compound	symmetry	system	functional	remark	result
the Σ13 (510)[001] symmetric tilt grain boundary in diamond-cubic C	-	-	DFT-PBEsol	not checked against measurements; a lower structure may exist	interfacial energy of the grain boundary 3.941 J m⁻²
α-quartz SiO₂	P3₂21, #154	defect pair of Mg substituting for Si and C substituting for O (Mg_Si–C_O), q = +1, point group C1	RPBE at r2SCAN's lattice	-	d_min(C–O) at the defect (72-atom host supercell, 1 k-point) 1.360 Å
transition state for formation of Ti(SiH₃)I₃ and HI from TiI₄ and SiH₄ by homogeneous vapor-phase silylation	-	reaction path with spin multiplicity 1	ωB97X-D3(BJ)	-	r(Ti–I) for the bond being broken 2.98 Å; breaking-bond Ti-I MBO 0.49; r(H–Si) for the bond being broken 2.21 Å; breaking-bond H-Si MBO 0.08; d(Ti–Si) of the forming bond 2.60 Å; Mayer's bond order for the nascent titanium-silicon bond 0.86
amorphous SiN:H containing 20 at.% hydrogen (modeled as Si₄₄N₆₂H₂₆)	-	one He atom	r2SCAN on r2SCAN+rVV10 geometries	not checked against measurements; the glass is a bond-switching model	median permeation activation energy E_P (5 cells, maximum along the most favorable pathway through the glass, measured from the free gas) 0.74 eV; overall diffusion barrier along the optimal minimum-energy path (MEP) through the glass, referenced to the lowest-energy site (5-cell median) 0.63 eV
Ge(100)-(2×1), with one H on each dimer atom	-	etch step (*Ge)2(*GeH)GeH + CF3(g) → (*Ge)2(*GeH)Ge• + CHF3(g) (CF3• taking H), 1.28 nm² cell	rev-vdW-DF2//r2SCAN+rVV10	not checked against measurements	E(separated products) − E(separated reactants) -1.61 eV; ΔE (separated reactants → adsorbed products) -1.77 eV; energy required to desorb the volatile reaction product 0.16 eV
diffusion of the Cu vacancy along the (101)[010] symmetric tilt grain boundary in θ-CuAl2	-	-	RPBE	not checked against measurements; a lower structure of the clean boundary exists	E_seg relative to the same defect in bulk CuAl₂ (negative = bound) -0.09 eV
β-Si3N4(0001) with 6.0 Si-H and 6.0 NH per nm²	-	1.50 nm² cell	HSE06-D3(BJ)//r2SCAN+rVV10	-	highest occupied level of the slab relative to vacuum -5.73 eV; energy of the slab's lowest empty electronic level with the vacuum level at zero -0.74 eV
(0001) face of bare ruthenium	-	ordered monolayer of the phosphonic acid C6H7O3P (R-PO(OH)2 → RPO3* + H2, R = phenyl), surface density 3.97 molecules per nm², 2 in each cell	rev-vdW-DF2	this kind of calculation missed its lab check	monolayer thickness (top atom of the uncoated surface to top atom of the molecules, excluding H) 7.1 Å
clean (111) surface of rhodium	-	C atom (in C6H14NSi; bonded to H, N and 2 C; one of 2 alike) of reacted SiH3(NiPr2) (split into C6H14NSi (on Rh) and 3 × H (on Rh)), surface coverage 1.01 nm⁻²	RPBE ΔSCF on r2SCAN+rVV10 geometries	not checked against measurements; other products may be lower; the hole is probably overscreened in this small cell; a charge-transfer final state, so the main line may lie higher	core-level C 1s binding-energy shift (relative to C bonded to H, N and 2 C in gaseous SiH3(NiPr2), after adding the adsorbate-free surface's work function) -0.40 eV
gas-phase reaction GeCl4(OH2) → GeCl4 + H2O	-	-	ωB97M-V//PBE0-D3(BJ)	not checked against measurements; a ligand is only loosely held	enthalpy of bond dissociation at 298 K 6.8 kJ mol⁻¹; reaction Gibbs free energy at 298 K and 1 bar -18 kJ mol⁻¹; reaction Gibbs free energy at 500 K and 1 bar -38 kJ mol⁻¹; reaction Gibbs free energy at 700 K and 1 bar -58 kJ mol⁻¹
bare Cu(111) versus amorphous SiO2 with 4.1 OH per nm²	-	initial uptake of (cyclopentadienyl)trimethoxohafnium with no inhibitor, precursor at 10 Pa	transition-state theory on optB88-vdW//r2SCAN+rVV10 (no better than guessing on published processes)	r2SCAN+rVV10 missed its lab check on sticking probabilities; first steps on ideal surfaces, not a film's selectivity; one patch of a glass that a learned potential made; the limits are for a further step that takes 1 s or no time; the slab has a lower form; this approach missed its lab check on selectivity	lower bound on the base-10 logarithm of the uptake rate on Cu(111) relative to SiO₂ at 150 °C -6.0; lower bound on the base-10 logarithm of the uptake rate on Cu(111) relative to SiO₂ at 250 °C -8.6; lower bound on the base-10 logarithm of the uptake rate on Cu(111) relative to SiO₂ at 350 °C -10.4; maximum log10 ratio of uptake rates, Cu(111) over SiO₂, at 150 °C (upper bound) -4.4; maximum log10 ratio of uptake rates, Cu(111) over SiO₂, at 250 °C (upper bound) -5.1; maximum log10 ratio of uptake rates, Cu(111) over SiO₂, at 350 °C (upper bound) -5.4
Cl_O in amorphous In-Zn oxide (In:Zn = 1:3)	-	O site with original O–Zn bond lengths of 1.92, 1.96, 1.99 and 2.02 Å, E_F at the CBM, referenced to ½Cl₂ and ½O₂	DFT-HSE06	a learned potential made the glass; not checked against measurements; one site in one model; includes a lasting rearrangement of the glass	formation energy at charge +1 0.53 eV
gaseous ZrCpCl	-	name: chloro(cyclopentadienyl)zirconium	CCSD(T)//ωB97X-D3(BJ)	not checked against measurements; a ground state's spin is unsure	adiabatic electron affinity E_ea 0.79 eV; anion vertical detachment energy 0.82 eV
monoclinic HfO₂	-	missing O atom (v_O), oxygen site having 4 hafnium neighbours, mean distance 2.20 Å, excess of spin-up over spin-down worth 1 μB at charge +1 and 0 μB at charge 0, charge +1 relaxed to a metastable form	HISS	such values missed their lab check	vertical emission energy for radiative capture of an electron by the defect in charge state +1 1.20 eV; Franck-Condon photoionization energy for electron release from charge 0 3.33 eV
a-SiOCN containing 11 at.% H (Si₄₀O₄₀N₁₈C₁₀H₁₄ cell)	-	one HCl molecule, at the transition state in one cell's bottleneck window, ringed by 7 silicon, 2 nitrogen and 5 oxygen atoms, centered 1.75 Å from the nearest atom of the unperturbed matrix, closest approach 1.84 Å between hydrogen and oxygen	r2SCAN+rVV10	the glass is a bond-switching model; for the intact gas, which may also react with the glass	q_Bader(molecule) 0.00 e; molecular bond length 1.305 Å; maximum displacement d_max of any glass atom 1.53 Å; glass deformation energy E_def 1.86 eV
bare copper(111)	-	reaction Hf(NMe2)4 → C8H23HfN4* + H* (by C-H scission; Hf(NMe2)4 = tetrakis(dimethylamido)hafnium) at a full inhibitor layer of 1-hexyne (bound by BuCCH → C6H9* + ½ H2; 6.1 per nm²), surface cell area 1.48 nm², p = 10 Pa	transition-state theory on r2SCAN+rVV10	not checked against measurements; a surface atom is drawn up, over an unknown barrier; from a constrained structure, not a true saddle; the final products' energy is unknown; with estimated vibrations	log10(net TOF / s⁻¹) at 150 °C, without competing reactions -53.3; log10(net TOF / s⁻¹) at 250 °C, without competing reactions -44.1; log10(net TOF / s⁻¹) at 350 °C, without competing reactions -37.9
GaN	-	Li substituting for Ga (Li_Ga)	DFT-HSE06	-	ZPL energy for electron capture by the -1 charge state 2.14 eV; lattice reorganization energy λ (e⁻ capture, initial q = -1) 0.65 eV; average phonon energy for electron capture in charge state -1 56 meV; lower-bound estimate of the Huang–Rhys parameter S for electron trapping in charge state -1 11.6; classical barrier height E_b for radiationless electron capture at defect charge -1 0.85 eV; vertical emission energy for radiative electron capture by the -1 state 1.49 eV
wurtzite GaN with Mg on 16.7% of the cation sites and Zr on 16.7% of the cation sites	-	(0001) film at +2% biaxial strain, one quasi-random Ga32Mg8Zr8N48 cell, single domain	r2SCAN+rVV10	this method missed its lab check	effective thin-film piezoelectric coefficient d33,f (substrate-clamped, along the surface normal) 11.81 pm/V
Si	Fd3̄m, #227	titanium replacing silicon at the Shockley partial of 30° character, Burgers vector 1/6⟨112⟩, line along ⟨110⟩, glide plane (111), core structure: glide set, with its core atoms paired along the line, one defect per 15.4 Å of line	DFT-r2SCAN	this method missed its lab check	dislocation binding energy for a Fermi level 0.14 eV above the valence band maximum, positive if attractive 1.01 eV; dislocation binding energy for a Fermi level 0.73 eV above the valence band maximum, positive if attractive 1.01 eV
a-In-Ga-O (cation ratio In:Ga = 1:5)	-	O atom (bonded to 1 In and 2 Ga; 3.37 Å from the defect) at an O vacancy (charge +2; the missing O was bonded to 1 In and 2 Ga; nearest metals Ga at 2.0 Å, In at 2.4 Å, Ga at 2.5 Å, Ga at 3.4 Å and Ga at 3.7 Å)	DFT-r2SCAN	not checked against measurements; a learned potential made the glass; the structure isn't a minimum in HSE06; includes a lasting rearrangement of the glass; without the cell's charged background, about 0.2 eV higher per unit of positive charge; with the core hole its sign may differ	initial-state O 1s core-level shift (CLS) from the mean O binding energy in the defect-free film 0.87 eV; O 1s binding energy shift without final-state effects, relative to the same atom in the absence of the defect 0.27 eV
hydroxylated monoclinic ZrO2(-111), with 4.5 bridging OH per nm²	-	reaction O-H* + MoO2Cl2 → O-MoO2Cl* + HCl at a full inhibitor layer of butanal (bound by butanal + H* → C4H9O*; 3.0 per nm²), 1.33 nm² cell	rev-vdW-DF2//r2SCAN+rVV10	not checked against measurements; a lower path may exist; from a constrained structure, not a true saddle; the top may be a constrained point on the way into the layer	energy of the transition state with respect to the separated reactants -0.19 eV; increase in TS energy caused by the inhibitor, relative to the uninhibited surface, each at its best site 1.53 eV
orthorhombic ZrRuP	-	r²SCAN geometry, b < a < c setting	r2SCAN+SOC	-	G/A (ballistic) across (001) 0.453 ×10¹⁵ S/m²; G/A (ballistic) across (100) 0.383 ×10¹⁵ S/m²; G/A (ballistic) across (010) 0.426 ×10¹⁵ S/m²; G/A (ballistic) across (110) 0.390 ×10¹⁵ S/m²; G/A (ballistic) across (101) 0.438 ×10¹⁵ S/m²; G/A (ballistic) across (011) 0.446 ×10¹⁵ S/m²
Ag self-diffusion along the Σ11 (113)[1-10] symmetric tilt grain boundary in fcc Ag	-	-	DFT-PBEsol	the same calculation in r2SCAN missed its lab check; may depend on the cell's width	self-interstitial migration barrier along [332̄] (Ag) 0.49 eV
bare TiN(100)	-	reaction Mo(PhEt)2 → Mo(PhEt)* + PhEt* (Mo(PhEt)2 = bis(ethylbenzene)molybdenum) at a full inhibitor layer of acetylacetone (enol) (bound by Hacac → C5H7O2* + ½ H2; 3.4 per nm²), less one molecule per cell,, 1.78 nm² cell, gas at 10 Pa	transition-state theory on optB88-vdW//r2SCAN+rVV10	not checked against measurements; from a constrained structure, not a true saddle; its electronic state is in doubt; with estimated vibrations	common logarithm of the forward reaction rate coefficient (per second, from the adsorbed state) at 250 °C -38.9
isolated Ta atom on a suspended pristine GaSe monolayer	-	adsorbed state, relaxed	r2SCAN+rVV10	this method missed its lab check	vertical distance from the sheet midplane 4.20 Å
gaseous aluminium trifluoride (AlF3)	-	F atom (bonded to Al; one of 3 alike), isolated gas-phase molecule	HSE06 ΔSCF on r2SCAN+rVV10 geometries	its lab check passed, but lacked some of these elements	F 1s ionization potential (IP, relative to vacuum, aligned to one experimental line) 693.10 eV; F 1s core-level shift with respect to H-bound F in gaseous HF -1.21 eV
gas-phase reaction Ga(OEt)3 + H2O → Ga(OH)(OEt)2 + EtOH	-	-	PBE0-D3(BJ)	not checked against measurements; the saddle lies below the separated products; the reactants first form a complex; the barrier from the reactants' complex may be much higher	single-step enthalpy barrier at 298 K from separated reactants -40.9 kJ mol⁻¹; ΔS‡ (298 K, 1 bar), one step, relative to separated reactants -152 J/(mol K)
the reaction Ni(dmap)2(g) + 2 SiH3Cl(g) → NiSi(s) + 2 CH3N(CH3)CH2C(CH3)O(g) + SiCl2(g) + 4 H2(g)	-	dmap: 1-dimethylamino-2-propoxide	CCSD(T) with measured sublimation enthalpies and rev-vdW-DF2's formation energy of the solid	-	heat of reaction at 298 K (ΔH) 1.63 eV
pristine surface of amorphous InGaZnO₄	-	C atom (bonded to 3 H and Ga; C-Ga 1.95 Å) of intact adsorbed GaMe3, surface coverage 0.86 nm⁻²	PBEsol ΔSCF on r2SCAN+rVV10 geometries	its lab check passed, but had no case like this; one small patch, and a learned potential made the glass; at best metastable, as a reacted form is lower	E_B(C 1s) (adsorbate-free surface E_vac = 0, calibrated to one experimental line) 289.16 eV
amorphous Ta₂O₅ with 4.7 OH/nm²	-	reaction MoO2Br2 → MoO2Br* + Br*, supercell area of 1.27 nm²	ωB97M-V//r2SCAN+rVV10	r2SCAN+rVV10 missed its lab check on barriers; a higher saddle may lie on the way; includes a surface proton's move; one patch of a glass that a learned potential made; other bonds change too; the saddle may be that of another motion; the slab has a lower form	activation energy from the adsorbed state -0.03 eV
O vacancy near the interface of SiO₂ on a Si₀.₇₅Ge₀.₂₅(001) layer strained to the Si lattice	-	0.1 Å into the amorphous SiO2 from interface 1, total charge 0, reaction: Si-Si + HF → Si-F + H-Si	HISS	one path at one site in one model; not checked against measurements	forward activation energy 1.84 eV; reverse barrier 3.32 eV; reaction energy (negative = exothermic) -1.48 eV
gaseous SnFBr2	-	name: dibromofluorotin	ωB97X-D3(BJ)	-	r(Sn-F) 1.919 Å; central atom–ligand distance d(Sn–Br) 2.457 Å; angle between two Sn–Br bonds 111 deg; Br–Sn–F angle 105 deg